Q: What does PET-MAD-S 1.6 (machine-learned potential) give for AlIn5As6 (P31m)?
A: The ΔE_f is -0.41 eV/atom.

Task: estimate the r2SCAN-L result for hexagonal Al₃PdCo₂Zr₃ (P6̄2m, no. 189).
Answer: ΔE_f -0.62 eV/atom

Q: What does r2SCAN+D3(BJ)-ATM give for monoclinic WTa₂TiS₈ (P2/m, no. 10)?
A: The ΔE_f is -1.20 eV/atom.

Task: estimate the r2SCAN result for ZrTi3N2 (Imma).
Answer: ΔE_f -1.42 eV/atom